{"formula": "amorphous GaZnO_x (Ga/Zn = 2/1)", "case": "O atom (bonded to 3 Ga; 2.83 Å from the defect) at an O vacancy holding two H (charge +2; as one H on metal and a hydroxyl; the missing O was bonded to 2 Ga and 1 Zn; nearest metals Ga at 1.7 Å, Zn at 2.0 Å, Ga at 2.5 Å, Zn at 2.9 Å and Ga at 3.1 Å)", "xc": "HSE06 on r²SCAN geometries", "remark": "such values missed their lab check; a learned potential made the glass; includes a lasting rearrangement of the glass", "quadrupole coupling C_Q of ¹⁷O [MHz]": 5.36}
{"formula": "amorphous In-Ga-Zn-O (In:Ga:Zn = 5:1:3)", "case": "O atom (bonded to 2 In and 1 Ga; 2.82 Å from the defect) at interstitial H (charge -1; as H on metal; nearest metals In at 1.8 Å, In at 1.9 Å, Zn at 2.8 Å, Ga at 2.9 Å and Zn at 3.2 Å)", "xc": "HSE06 on r²SCAN geometries", "remark": "such values missed their lab check; a learned potential made the glass; usually not the lowest form at this charge", "quadrupole coupling C_Q of ¹⁷O [MHz]": 5.53}
{"formula": "amorphous In-Ga-Zn-O (In:Ga:Zn = 1:3:6)", "case": "O atom (bonded to 1 Ga and 2 Zn at 1.82 to 1.91 Å), defect-free, quenched sample 7", "xc": "HSE06 on r²SCAN geometries", "remark": "such values missed their lab check; a learned potential made the glass", "quadrupole coupling C_Q of ¹⁷O [MHz]": 5.22}
{"formula": "amorphous InGaO_x (In/Ga = 1/2)", "case": "O atom (bonded to 1 In and 2 Ga; 2.94 Å from the defect) at an O vacancy holding one H (charge +1; as H on metal; the missing O was bonded to 1 In and 2 Ga; nearest metals Ga at 1.9 Å, In at 2.3 Å, Ga at 2.5 Å, Ga at 2.8 Å and Ga at 3.5 Å)", "xc": "LAK on r²SCAN geometries", "remark": "such values missed their lab check; a learned potential made the glass", "quadrupole coupling C_Q of ¹⁷O [MHz]": 4.82}
{"formula": "amorphous In-Ga-Zn-O (In:Ga:Zn = 1:1:2)", "case": "O atom (bonded to 1 In, 1 Ga and 1 Zn; 1.99 Å from the defect) at interstitial H (charge -1; as a hydroxyl; nearest metals Zn at 2.4 Å, Zn at 2.4 Å, Zn at 2.5 Å, Zn at 2.8 Å and In at 2.9 Å)", "xc": "HSE06 on r²SCAN geometries", "remark": "such values missed their lab check; a learned potential made the glass; it may ionize in a larger cell; metals trap two of the electrons, and in HSE06 such forms are almost never as stable as charge +1; includes a lasting rearrangement of the glass", "quadrupole coupling C_Q of ¹⁷O [MHz]": 4.83}
{"formula": "amorphous InGaO_x (In/Ga = 1/1)", "case": "O atom (bonded to 2 In and 1 Ga; 3.95 Å from the defect) at an O vacancy holding one H (charge -1; as H on metal; the missing O was bonded to 1 In and 2 Ga; nearest metals Ga at 2.0 Å, Ga at 2.2 Å, In at 2.3 Å, In at 2.8 Å and In at 3.5 Å)", "xc": "LAK on r²SCAN geometries", "remark": "such values missed their lab check; a learned potential made the glass; metals trap two of the electrons, and in HSE06 such forms are almost never as stable as charge +1; includes a lasting rearrangement of the glass", "quadrupole coupling C_Q of ¹⁷O [MHz]": 4.77}
{"formula": "amorphous In-Ga-Zn oxide (In:Ga:Zn = 1:4:1)", "case": "O atom (bonded to 1 In, 1 Ga and 1 Zn; 3.74 Å from the defect) at an O vacancy holding one H (charge +1; as H on metal; the missing O was bonded to 3 Ga; nearest metals Ga at 1.7 Å, Ga at 1.9 Å, Ga at 2.4 Å, Ga at 3.6 Å and Ga at 3.8 Å)", "xc": "LAK on r²SCAN geometries", "remark": "such values missed their lab check; a learned potential made the glass", "quadrupole coupling C_Q of ¹⁷O [MHz]": -4.01}
{"formula": "amorphous In-Ga-Zn-O (In:Ga:Zn = 2:1:3)", "case": "O atom (bonded to 1 Ga and 3 Zn; 3.93 Å from the defect) at interstitial H (charge +1; as a hydroxyl; nearest metals Zn at 2.6 Å, Ga at 2.8 Å, In at 2.8 Å, In at 2.8 Å and Ga at 2.9 Å)", "xc": "r2SCAN", "remark": "such values missed their lab check; a learned potential made the glass; includes a lasting rearrangement of the glass", "quadrupole coupling C_Q of ¹⁷O [MHz]": 2.53, "field-gradient asymmetry η": 0.19}